Simulation summary

aqueous conversion of [Ba(NH3)(OH)(H2O)5]⁺ (capped octahedral, singlet) to [Ba(NH3)(OH)(H2O)6]⁺ (dodecahedral, singlet), balanced with H2O(l); ωB97M-V/SMD//B3LYP-D4 with 12 explicit outer waters and a learned potential's vibrations (remark: not checked against measurements; unsure by about 10 kJ/mol); ΔG° at 25 °C 6.0 kJ/mol
aqueous conversion of [Ce(C3H2O4)(OH)(H2O)4]⁺ (distorted pentagonal bipyramidal, singlet, ligand bound by 2 carboxyl O) to [Ce(C3H3O4)(OH)2(H2O)5]⁺ (dodecahedral, singlet, ligand bound by 1 carboxyl O, protonated at carboxyl O), balanced by liquid water; ligand, in any protonation state: malonate; PBE0-D3(BJ)/SMD//B3LYP-D4 with no outer waters (remark: not checked against measurements); ΔG° at 25 °C 28.2 kJ/mol
aqueous conversion of [GeCl(OH)(H2O)2] (seesaw, singlet) to [GeCl(OH)] (bent, singlet), balanced with H2O(l); PBE0-D3(BJ)/SMD//B3LYP-D4 with no outer waters (remark: not checked against measurements); ΔG° at 25 °C 1.0 kJ/mol
aqueous conversion of [Ni(H2O2)(O2)(H2O)4]⁺ (octahedral, quartet, ligand bound by 1 O and 1 OH, protonated at O and coordinated O) to [Ni(H2O2)(O2)(H2O)3]⁺ (octahedral, doublet, ligand bound by 2 O and 1 OH, protonated at O and coordinated O), balanced by liquid water; ligand, in any protonation state: peroxide; PBE0-D3(BJ)/SMD//B3LYP-D4 with no outer waters (remark: not checked against measurements; a ligand is largely a radical, so the oxidation state is only formal); ΔG° at 25 °C 68.5 kJ/mol
aqueous conversion of [Zr(C7H3NO4)(OH)2(H2O)2] (pentagonal bipyramidal, singlet, ligand bound by 2 carboxyl O and 1 ring N) to [Zr(C7H3NO4)(OH)2(H2O)3] (dodecahedral, singlet, ligand bound by 2 carboxyl O and 1 ring N), balanced by liquid water; ligand, in any protonation state: dipicolinate; ωB97M-V/SMD//B3LYP-D4 with no outer waters (remark: not checked against measurements); ΔG° at 25 °C 19.3 kJ/mol
aqueous conversion of [WO2(C6H4O2)2]²⁻ (distorted octahedral, singlet, ligand bound by 4 phenolic O) to [WO2(C6H4O2)(C6H5O2)(OH)]²⁻ (octahedral, singlet, ligand bound by 3 phenolic O, protonated at phenolic O), balanced by liquid water; ligand, in any protonation state: catecholate; r²SCAN-D4/SMD//B3LYP-D4 with no outer waters (remark: not checked against measurements); ΔG° at 25 °C 26.2 kJ/mol
aqueous conversion of [Hf(C2H3O2)2(H2O)4]²⁺ (dodecahedral, singlet, ligand bound by 4 carboxyl O) to [Hf(C2H3O2)(C2H4O2)(OH)(H2O)5]²⁺ (square antiprismatic, singlet, ligand bound by 2 carboxyl O, protonated at carboxyl O), balanced by liquid water; ligand, in any protonation state: acetate; LC-ωPBE-D3(BJ)/SMD//B3LYP-D4 with no outer waters (remark: not checked against measurements); ΔG° at 25 °C 31.0 kJ/mol
aqueous conversion of [TeO(HO2)(OH)2]⁻ (seesaw, singlet, ligand bound by 1 O, protonated at O) to [TeO2(HO2)]⁻ (trigonal pyramidal, singlet, ligand bound by 1 O, protonated at O), balanced by liquid water; ligand, in any protonation state: peroxide; LC-ωPBE-D3(BJ)/SMD//B3LYP-D4 with no outer waters (remark: not checked against measurements); ΔG° at 25 °C 7.9 kJ/mol
aqueous conversion of [Co(H3SiO4)2(H2O)4]⁺ (octahedral, singlet, ligand bound by 2 O, protonated at O ×6) to [Co(H3SiO4)2(H2O)4]⁺ (octahedral, quintet, ligand bound by 2 O, protonated at O ×6), ligand, in any protonation state: silicate; PBE0-D3(BJ)/SMD//B3LYP-D4 with no outer waters (remark: not checked against measurements); ΔG° at 25 °C -32.9 kJ/mol
aqueous conversion of [Cu(C6H8N3O2)(H2O)4]⁺ (octahedral, doublet, ligand bound by 1 amine N and 1 ring N, protonated at ring N) to [Cu(C6H8N3O2)(H2O)3]⁺ (square pyramidal, doublet, ligand bound by 1 amine N and 1 ring N, protonated at ring N), balanced by liquid water; ligand, in any protonation state: L-histidinate; r²SCAN-D4/SMD//B3LYP-D4 with no outer waters (remark: not checked against measurements); ΔG° at 25 °C 4.2 kJ/mol
aqueous conversion of [Y(H3SiO4)2(H2O)6]⁺ (dodecahedral, singlet, ligand bound by 2 O, protonated at O ×6) to [Y(H3SiO4)2(H2O)5]⁺ (pentagonal bipyramidal, singlet, ligand bound by 2 O, protonated at O ×6), balanced by liquid water; ligand, in any protonation state: silicate; PBE0-D3(BJ)/SMD//B3LYP-D4 with no outer waters (remark: not checked against measurements); ΔG° at 25 °C -4.0 kJ/mol
the aqueous conversion of [Zr(C4H3O6)(OH)2(H2O)2]⁻ (distorted pentagonal bipyramidal, singlet, ligand bound by 1 alcohol O, 1 alcohol OH and 1 carboxyl O, protonated at coordinated alcohol O) to [Zr(C4H3O6)(OH)2(H2O)]⁻ (octahedral, singlet, ligand bound by 1 alcohol O and 2 carboxyl O, protonated at alcohol O), balanced by liquid water; ligand, in any protonation state: L-tartrate; LC-ωPBE-D3(BJ)/SMD//B3LYP-D4 with no outer waters (remark: not checked against measurements); ΔG° at 25 °C -23.5 kJ/mol
aqueous conversion of [Bi(SO4)2(H2O)6]⁻ (distorted dodecahedral, singlet, ligand bound by 2 sulfuryl O) to [Bi(SO4)2(H2O)5]⁻ (square antiprismatic, singlet, ligand bound by 3 sulfuryl O), balanced by liquid water; ligand, in any protonation state: sulfate; ωB97M-V/SMD//B3LYP-D4 with no outer waters (remark: not checked against measurements); ΔG° at 25 °C 2.3 kJ/mol
aqueous conversion of [Zr(C2H4NO2)(C2H5NO2)(OH)(H2O)3]²⁺ (pentagonal bipyramidal, singlet, ligand bound by 1 amine N and 2 carboxyl O, protonated at amine N) to [Zr(C2H5NO2)2(OH)2(H2O)3]²⁺ (pentagonal bipyramidal, singlet, ligand bound by 2 carboxyl O, protonated at amine N ×2), balanced by liquid water; ligand, in any protonation state: glycinate; ωB97M-V/SMD//B3LYP-D4 with no outer waters (remark: not checked against measurements); ΔG° at 25 °C 28.3 kJ/mol
aqueous conversion of [Co(CH2N5)(OH)(H2O)4]⁺ (octahedral, singlet, ligand bound by 1 ring N) to [Co(CH2N5)(OH)(H2O)3]⁺ (trigonal bipyramidal, quintet, ligand bound by 1 ring N), balanced by liquid water; ligand, in any protonation state: 5-aminotetrazolate; PBE0-D3(BJ)/SMD//B3LYP-D4 with no outer waters (remark: not checked against measurements; a structure keeps a stray imaginary mode); ΔG° at 25 °C -28.8 kJ/mol
aqueous conversion of [Ce(C2H7O7P2)(H2O)6]²⁺ (square antiprismatic, doublet, ligand bound by 2 phosphoryl O, protonated at alcohol O and phosphoryl O ×3) to [Ce(C2H7O7P2)(H2O)5]²⁺ (capped trigonal prismatic, doublet, ligand bound by 2 phosphoryl O, protonated at alcohol O and phosphoryl O ×3), balanced by liquid water; ligand, in any protonation state: 1-hydroxyethane-1,1-diphosphonate; LC-ωPBE-D3(BJ)/SMD//B3LYP-D4 with no outer waters (remark: not checked against measurements); ΔG° at 25 °C 1.6 kJ/mol